| Crystal | Space group | Case | Method | Remark | DOS within ~0.2 eV of E$_F$ [states/eV per atom] | Maximum spin magnetic moment on a single atom [μ_B] |
|---|---|---|---|---|---|---|
| Ni$_2$Pd | No. 164 | (10$\bar{1}$0) face, slab thickness = 6.9 Å | PBE | doubtful | 1.659 | 0.841 |